DFT results

compound & symmetry & theory & computed minimum direct band gap [eV] \\
\hline
monoclinic Pb6Sn4Se4TeS5 & Pm, No. 6 & HSE06 & 0.651 \\